Nb(Ta) in Rh6MnTa (P4/mmm) (1 in 4) was studied in r2SCAN+rVV10, where its substitution energy equals 0.24 eV. Within HSE06 hybrid DFT, Zn(In) in In2Rh3Mg (P-3m1) (1 in 12) is found to have a substitution energy of 0.58 eV. Within DFT (PBEsol), Ag(Cu) (site 1 of 2) in Cu3Sr2O5 (Cmmm) (1 in 12) is found to have a substitution energy of 1.03 eV. Ge substituting for Mn (4-fold site) in LaMn7O12 (Im-3) (1 in 14) was studied in DFT (PBEsol), where its substitution energy equals 1.64 eV. Within r2SCAN meta-GGA, Ge substituting for C in HfTa2AlC2 (P63/mmc) (1 in 16) is found to have a substitution energy of 4.52 eV. Within vdW-DF2, Se(As) (site 2 of 2) in ordered InP0.4As0.6 (F222) (1 in 9) is found to have a substitution energy of -0.29 eV. Within DFT (PBEsol), Ge substituting for Si (site 2 of 2) in ZrTiPt2Si2 (P-4m2) (1 in 8) is found to have a substitution energy of 0.09 eV. Within mBEEF, Sb(As) (site 2 of 5) in BeAs2 (C2/c) (1 in 16) is found to have a substitution energy of 0.57 eV. Within DFT (PBEsol), N substituting for O in RbAgO2 (Pmmm) (1 in 16) is found to have a substitution energy of 3.63 eV. K substituting for Ti in C15 TiCo2 (Fd-3m) (1 in 8) was studied in HSE06 hybrid DFT, where its substitution energy equals 5.19 eV. Within SevenNet-l3i5 (machine-learned potential), Si(Ge) in L12 Ni3Ge (1 in 8) is found to have a substitution energy of -0.72 eV. Within DFT (PBEsol), N(P) in In6PAs2Sb3 (P3m1) (1 in 4) is found to have a substitution energy of 1.90 eV. S(O) in Rh2NiO4 (I41/amd) (1 in 16) was studied in DFT-LDA (remark: doubtful: it includes the strain energy of another functional's geometry), where its substitution energy equals 1.23 eV. In(Hg) in ordered Cd0.25Hg0.25Zn0.5Se (Pmm2) (1 in 4) was studied in r2SCAN+D4+SOC (remark: doubtful: it includes the strain energy of another functional's geometry), where its substitution energy equals 0.08 eV. Within SevenNet-l3i5 (machine-learned potential), P(Te) (site 2 of 5) in ordered Sn0.125Ge0.875Se0.375Te0.625 (Pm) (1 in 10) is found to have a substitution energy of 0.46 eV. S(O) in BiY2O2 (I4/mmm) (1 in 10) was studied in SevenNet-l3i5 (machine-learned potential), where its substitution energy equals 4.22 eV. Pt(Sn) in 2H-SnS2 (P-3m1) (1 in 9) was studied in rVV10, where its substitution energy equals -0.16 eV. Pt(Ti) in tetragonal TiPbO3 (P4mm) (1 in 6) was studied in PET-OMAD-S+D3(BJ) (machine-learned potential), where its substitution energy equals 8.32 eV. Within DFT-LDA, Sn(As) (site 6 of 6) in ordered GaP0.125As0.75Sb0.125 (Pm) (1 in 12) (remark: doubtful: it includes the strain energy of another functional's geometry) is found to have a substitution energy of 1.38 eV. Within PET-OMat-S (machine-learned potential), W(Al) in Heusler AlCo2Ti (1 in 8) is found to have a substitution energy of 2.47 eV. Ti(Mg) in B3 MgSe (1 in 27) was studied in optB88-vdW (remark: doubtful: it includes the strain energy of another functional's geometry), where its substitution energy equals 1.88 eV. Within rev-vdW-DF2, Si(S) in 2H-TaS2 (P63/mmc) (1 in 16) (remark: doubtful: it includes the strain energy of another functional's geometry) is found to have a substitution energy of 3.11 eV. Within DFT-LDA, Se substituting for S in Ca2SCl2 (R-3m) (1 in 7) (remark: doubtful: it includes the strain energy of another functional's geometry) is found to have a substitution energy of 0.55 eV. Within HSE06 hybrid DFT, Co(Zn) in ZnSiO3 ilmenite (1 in 8) is found to have a substitution energy of -0.14 eV.